At the r2SCAN, initial state alone level, PdAgNaCl$_4$ (Pcca) (element: Cl) shows a mean initial-state E$_B$(Cl 2p3/2) of 197.13 eV and a site-to-site spread (max − min) of Cl 2p3/2 binding energies in the initial-state approximation of 0.48 eV.